Calculated properties

compound  system  functional  remark  result
clean surface of Al2O3 in the amorphous phase  surface O atom (bonded to 2 Al, and to In of the adsorbate; 0.2 Å below the adsorbate-free surface's top heavy atom) beside reacted InMe3 (split into C2H6In (on O) and CH3 (on Al)), coverage 0.90 per nm²  r²SCAN on r²SCAN+rVV10 geometries  one small patch, and a learned potential made the glass; other products may be lower  ground-state Bader charge of O -1.58 e; Bader charge of O with the core hole (hole charge included) -0.91 e
aminated (001)-oriented monoclinic HfO2 with surface densities of 3.8 nm⁻² for bridging NH2 and 3.8 nm⁻² for bridging OH  surface O atom (bonded to 2 Hf, and to Mo of the adsorbate; 0.1 Å below the adsorbate-free surface's top heavy atom) beside intact adsorbed MoF6, coverage 0.95 per nm²  r²SCAN on r²SCAN+rVV10 geometries  the surface is metastable, as it has a lower form; at best metastable, as a reacted form is lower; less sure, as electrons probably drifted into a level that the hole pulls down  Bader charge of O with the core hole (hole charge included) -0.74 e
bare hexagonal La2O3(0001)  O atom (bonded to C, and to 2 La of the surface) of intact adsorbed HCOOH, coverage 0.83 per nm²  r²SCAN on r²SCAN+rVV10 geometries  at best metastable, as a reacted form is lower; a bond of the surface opens  ground-state Bader charge of O -1.31 e
α-cristobalite SiO2(101) surface with 2.4 OSi(CH3)3 and 2.4 OH groups per nm²  surface O atom (bonded to H and Si, and to Si of the adsorbate; 3.3 Å below the adsorbate-free surface's top heavy atom) beside intact adsorbed SiH2, coverage 0.61 per nm²  r²SCAN on r²SCAN+rVV10 geometries  one of several forms of this termination; at best metastable, as a reacted form is lower  ground-state Bader charge of O -1.50 e; Bader charge of O with the core hole (hole charge included) -0.99 e